First-principles data

Within DFT-r2SCAN, the (11-20) facet of trigonal ordered Mg0.5Zn0.5O (P3m1) (d_slab = 8.2 Å) is found to have an electron affinity (EA) of 3.24 eV.
Within DFT-PBEsol, the (110) facet of cubic Li2PdGa (F-43m) (d_slab = 8.5 Å) is found to have a density of states within about 0.2 eV of the Fermi energy of 0.410 states/eV per atom.
trigonal Ga5AlAs5Sb (P3m1) was studied in DFT-PBE, where its calculated gap between the highest occupied and lowest unoccupied levels equals 0.000 eV.
Neutral In on the Sb site (In(Sb)) (site 2 of 5) in monoclinic In3Al3AsSb5 (Pm) (24-atom cell, chemical potentials of the pure elements) was studied in DFT-PBEsol, where its E_form equals 1.16 eV.